First-principles data

crystal	symmetry	system	expt.	method	remark	result
AuPd	I41/amd, tetragonal	at the lattice parameters of AuCu	-	r2SCAN	-	density of states within about 0.2 eV of the Fermi level 0.493 states/eV per atom; mean Fermi velocity 4.996 10⁵ m/s
Cd3ZnTe3S	Pmm2, orthorhombic	ε_[001] = +1%, uniaxial	-	PBEsol	-	volume 29.9 Å³/atom
InAl6P7	R3m, rhombohedral	-	-	HSE06	-	computed smallest direct gap 2.840 eV
Sc3Zn2Ga	P-3m1, trigonal	-	-	BLYP	doubtful: it includes the strain energy of another functional's geometry	formation energy -0.48 eV/atom
CaZrGeO5	C2/c	+1.6% biaxial strain in the (001) plane, other dimensions held	-	DD-RSH-CAM	-	computed band gap 7.29 eV
HfCoZn	Cmcm	+0.75% uniaxial strain along [100]	-	HSE12s+SOC	-	volume 15.6 Å³/atom
PbSnSSe	C2/m, monoclinic	-	-	PBEsol	-	bulk modulus 57 GPa
InScO3	R32, rhombohedral	at the lattice parameters of InGaO3	-	r2SCAN	-	mean distance to the nearest neighbour 2.032 Å; mean distance from the Sc site to its 6 nearest neighbours 2.070 Å
Y3As2Bi	P-3m1, trigonal	(0001) biaxial strain, ε = -0.8%	-	r²SCAN+D3(BJ)-ATM	-	density of states within about 0.2 eV of the Fermi level 0.173 states/eV per atom; energy relative to the unstrained cell 1.439 meV/atom; mean in-plane stress, positive in tension -1.035 GPa
CaMg5Se6	C2/m, monoclinic	(100) biaxial strain, ε = +0.5%	-	r2SCAN	-	lattice constant a 6.790 Å; lattice constant b 11.85 Å; lattice constant c 6.834 Å; density 4.073 g/cm³; mean distance to the nearest neighbour 2.717 Å; shortest distance from Ca to its first shell of neighbours 2.878 Å
TiGeO4	I-4m2, tetragonal	(001) biaxial strain, ε = +2%	-	PET-OMAD-S (machine-learned potential)	-	mean lattice thermal conductivity at 300 K 14.65 W/(m K); lattice thermal conductivity across the c axis at 300 K 15.63 W/(m K); lattice thermal conductivity along the c axis at 300 K 12.69 W/(m K); mean lattice thermal conductivity at 300 K with a single isotope of each element 14.83 W/(m K)
B8As7P	P3m1, trigonal	-	-	HSE06	doubtful: it includes the strain energy of another functional's geometry	energy of mixing from BP and BAs in the P63mc structure 5.562 meV/atom
Pt2Mg3In	Pn-3m, cubic	-	-	HSE06	-	computed band gap 0.00 eV
HgS (mercury sulfide)	P63mc, hexagonal	at the lattice parameters of HgSe	unstrained HgS (P3121): band gap 2.1 eV (red form)	HSE06	-	computed smallest direct gap 0.286 eV
Cu3Au-type MnNi3	-	ε_[110] = +1%, uniaxial	-	PBEsol	without LO-TO splitting	highest zone-center phonon 300 cm-1
AuI	C2/m	-	-	evGW0@r²SCAN	-	computed band gap 2.22 eV